DFT results

Formula & Space group & Case & Theory & Electron drift mobility along the second-best axis at T = 300 K from AMSET [cm²/(V s)] & Relative contribution of polar optical phonons to electron scattering in the pure crystal at 300 K [%] & Electron drift mobility μ computed using AMSET at a carrier density of 10¹⁹ cm⁻³ and 300 K [cm²/(V s)] & Electrical conductivity at an electron concentration of 10¹⁹ cm⁻³ and 300 K (AMSET) [S/cm] & zT_max (n-type, 300 K, assumed κ$_{lat}$) & CBM deformation potential E$_{def}$ [eV] \\
\hline
KNa$_2$Cu$_3$P$_2$ & R-3m & temperature: 300, carriers: electrons, doping: 19 & r²SCAN & 207 & 96 & 164 & 262 & 0.77 & 1.9 \\